V₅Ni₂Ru in P4̄m2, tetragonal by DFT-r2SCAN -> incompressibility 228 GPa
RhVO₄ in Cmcm, orthorhombic by DD-r2SCANH with spin-orbit coupling -> calculated E_gap 2.21 eV
Sn in I4/mmm, tetragonal by r2SCAN+rVV10 -> G-modulus 15 GPa, E 42 GPa; vs expt.: Sn (I41/amd): shear modulus 20 GPa; Sn (β, I41/amd): Young's modulus 49.9 GPa (293 K)
Al4Sb2Te3 in Imm2 by DFT-HSE06 -> calculated direct gap Eg^dir 1.62 eV, calculated energy gap including spin-orbit interaction 1.50 eV
AlB2-type ThAl₂, (0001) surface by DFT-r2SCAN -> specific surface energy 1.71 J/m^2
Sc₅RhPd₃Cu in P4/nmm, tetragonal by DFT-r2SCAN -> incompressibility 117 GPa
Sb3AsS4Br3Cl in P1 by DFT-r2SCAN -> calculated direct gap Eg^dir 2.27 eV, calculated energy gap including spin-orbit interaction 2.10 eV
KBiTeS in P2₁/c, monoclinic by r2SCAN+rVV10 -> magnetic moment 0.00 μ_B/atom
HfOS in P4/nmm, tetragonal by DFT-HSE06 -> calculated direct gap Eg^dir 1.99 eV, calculated energy gap including spin-orbit interaction 1.87 eV
PdPtAg in P3̄m1, trigonal by DFT-r2SCAN -> density 14.45 g/cm^3, formation energy ΔEcp relative to the most competing phases 45 meV per atom, cohesive energy 4.23 eV/atom, D(EF) 0.95 per eV per atom
LaYO3 in R-3 by DFT-r2SCAN -> density 5.71 g/cm^3, formation energy ΔEcp relative to the most competing phases 58 meV per atom, cohesive energy 7.03 eV/atom
PdCr₂O₆ in P2/m, monoclinic, (2 0 1̄) surface by DFT-r2SCAN -> specific surface energy 1.07 J/m^2
Li₂CaHf₂N₄ in R3̄m, rhombohedral by DFT-HSE06 -> calculated E_gap 2.05 eV
NaTaW₃O₁₂ in C2/c, monoclinic by DFT-HSE06 -> volume per atom 16.2 Å³/atom
Ir₈Ge₇B in Pm, monoclinic by DFT-r2SCAN -> incompressibility 191 GPa
TaZnGa₂ in I4̄m2, tetragonal, (1 1 2) surface by DFT-r2SCAN -> electron work function 4.26 eV
Hf₆RuSb₂ in P6̄2m, hexagonal by DFT-r2SCAN -> calculated E_gap 0.00 eV
Li2ZnSiS4 in Pmn21 by DFT-HSE06 -> calculated E_gap 4.15 eV; vs expt.: Li2ZnSiS4 (orthorhombic): band gap 3.9 eV
MoSeS in Pnnm by DFT-r2SCAN -> incompressibility 38 GPa
tetragonal Cu₂S, (1 0 1) surface by DFT-r2SCAN (remark: may be polar) -> specific surface energy 0.49 J/m^2
ZrNbGe in P4/nmm, (111) surface by DFT-r2SCAN -> electron work function 4.23 eV
NbCuAlSi in Pmmm, orthorhombic, (1 1 1) surface by DFT-r2SCAN -> specific surface energy 1.19 J/m^2
Ta2AuB in Cmcm, (010) surface by DFT-r2SCAN (remark: on (010), next to Au and Ta) -> r2SCAN dissociative adsorption energy of H₂O (adjacent fragments) -0.38 eV
2H-MoS₂ in P6₃/mmc, hexagonal by r2SCAN+D4 -> density 4.88 g/cm^3, formation energy ΔEcp relative to the most competing phases -255 meV per atom; vs expt.: density 5.06 g/cm³ (hexagonal, molybdenite, 288 K)